Calculated properties

Calculations on TaRu (101) [P4/mmm] deposited on GaP (110) [F-43m] with r²SCAN+rVV10 with HSE06 band edges (remark: this method failed a lab check: a barrier's change between two metals on one substrate) yield an electron barrier of 0.81 eV and a hole barrier of 1.40 eV.